First-principles data

formula & space group & system & theory & remark & result \\
\hline
Ga4NAs3 & P3m1 & - & PBEsol & - & volume 19.8 Å³ per atom \\
alpha-titanium monoxide & - & - & RPBE & - & density of states within about 0.2 eV of the Fermi level 0.394 states/eV per atom \\
germanium(IV) nitride & #220 & - & PBEsol & doubtful: it includes the strain energy of another functional's geometry & energy relative to the P63/m structure 45.48 meV/atom \\
CdSeMoO₆ & - & isolated sheet & revTPSS & - & calculated smallest direct gap 3.621 eV \\